wurtzite AlN (P63mc), Mg on Al's site next to Zr on Al's site, charge -1, spin 1/2, about Cs symmetry, nucleus: N with 3 Al at 1.86 to 1.87 Å and 1 Zr at 2.25 Å, 2.25 Å from the atom with the most spin by DD-PBE0 on HSE06 geometries => ¹⁴N isotropic hyperfine coupling constant -2.66 MHz, axial part b of the ¹⁴N hyperfine interaction (A∥ = a_iso + 2b) 1.49 MHz, ¹⁴N quadrupole coupling constant e²qQ/h 0.33 MHz, atomic spin population (Voronoi partitioning) 0.052 electrons
wurtzite GaN (P6₃mc, #186), Re(Ga) center, charge +3, spin 1/2, about Cs symmetry, nucleus: N with 1 Re at 1.86 Å and 3 Ga at 2.06 to 2.14 Å, 1.86 Å from the atom with the most spin by PBEsol on HSE06 geometries => ¹⁴N isotropic hyperfine coupling constant -1.31 MHz, axial part b of the ¹⁴N hyperfine interaction (A∥ = a_iso + 2b) 2.36 MHz, atomic spin population (Voronoi partitioning) 0.046 electrons
c-BN, C(B)-v(B), charge -1, spin 1/2, about Cs symmetry, nucleus: N with 4 B at 1.56 to 1.59 Å, 2.43 Å from the atom with the most spin by r2SCAN on HSE06 geometries (remark: in a test radical the isotropic part was over 25% off the all-electron value) => ¹⁴N isotropic hyperfine coupling constant 7.89 MHz, axial part b of the ¹⁴N hyperfine interaction (A∥ = a_iso + 2b) 2.40 MHz
beta-Si₃N₄, Ir(Si) center, charge 0, spin 1/2, about Cs symmetry, nucleus: N with 2 Si at 1.73 Å and 1 Ir at 2.03 Å, 2.03 Å from the atom with the most spin by PBEsol on HSE06 geometries => ¹⁴N isotropic hyperfine coupling constant -0.08 MHz, axial part b of the ¹⁴N hyperfine interaction (A∥ = a_iso + 2b) 3.21 MHz, ¹⁴N quadrupole coupling constant e²qQ/h -3.02 MHz, atomic spin population (Voronoi partitioning) 0.066 electrons